| Compound | System | Functional | Remark | Result |
|---|---|---|---|---|
| gaseous IrMe(CO)2 | name: dicarbonyl(methyl)iridium | ωB97M-V//ωB97X-D3(BJ) | - | Ir 5d share of the extra electron's orbital in the relaxed anion 30 %; C 2p share of the extra electron's orbital in the relaxed anion 24 %; C 2s share of the extra electron's orbital in the relaxed anion 14 %; Ir 6s share of the extra electron's orbital in the relaxed anion 9 %; O 2p share of the extra electron's orbital in the relaxed anion 8 %; share of the extra electron's orbital in the relaxed anion that lies outside the free atoms' occupied shells 13 % |
| gaseous Ir(C4H6) | name: (butadiene)iridium | ωB97M-V//ωB97X-D3(BJ) | - | Ir 5d share of the extra electron's orbital in the relaxed anion 62 %; Ir 6s share of the extra electron's orbital in the relaxed anion 32 %; root-mean-square radius of the extra electron's orbital in the relaxed anion 1.6 Å |
| gaseous IrOCl2 | name: dichlorooxoiridium | ωB97M-V//ωB97X-D3(BJ) | - | Ir 5d share of the extra electron's orbital in the relaxed anion 51 %; O 2p share of the extra electron's orbital in the relaxed anion 26 %; Cl 3p share of the extra electron's orbital in the relaxed anion 21 %; root-mean-square radius of the extra electron's orbital in the relaxed anion 1.7 Å |
| gaseous Ir(CO)(PMe3) | name: carbonyl(trimethylphosphine)iridium | ωB97M-V//ωB97X-D3(BJ) | - | Ir 5d share of the extra electron's orbital in the relaxed anion 78 %; Ir 6s share of the extra electron's orbital in the relaxed anion 12 %; P 3p share of the extra electron's orbital in the relaxed anion 4 %; root-mean-square radius of the extra electron's orbital in the relaxed anion 1.5 Å |
| gaseous IrCl(PF3) | name: chloro(trifluorophosphine)iridium | ωB97M-V//ωB97X-D3(BJ) | - | Ir 5d share of the extra electron's orbital in the relaxed anion 52 %; Ir 6s share of the extra electron's orbital in the relaxed anion 43 %; root-mean-square radius of the extra electron's orbital in the relaxed anion 1.5 Å |
| gaseous IrI4 | name: iridium tetraiodide | ωB97M-V//ωB97X-D3(BJ) | a ground state's spin is unsure | Ir 5d share of the extra electron's orbital in the relaxed anion 60 %; I 5p share of the extra electron's orbital in the relaxed anion 39 %; root-mean-square radius of the extra electron's orbital in the relaxed anion 2.1 Å |
| gaseous IrMeF3 | name: trifluoro(methyl)iridium | ωB97M-V//ωB97X-D3(BJ) | - | Ir 5d share of the extra electron's orbital in the relaxed anion 80 %; F 2p share of the extra electron's orbital in the relaxed anion 15 %; root-mean-square radius of the extra electron's orbital in the relaxed anion 1.3 Å |
| gaseous IrOCl | name: chlorooxoiridium | ωB97M-V//ωB97X-D3(BJ) | a ground state's spin is unsure | Ir 5d share of the extra electron's orbital in the relaxed anion 57 %; O 2p share of the extra electron's orbital in the relaxed anion 28 %; Cl 3p share of the extra electron's orbital in the relaxed anion 7 %; Ir 6s share of the extra electron's orbital in the relaxed anion 5 %; root-mean-square radius of the extra electron's orbital in the relaxed anion 1.5 Å |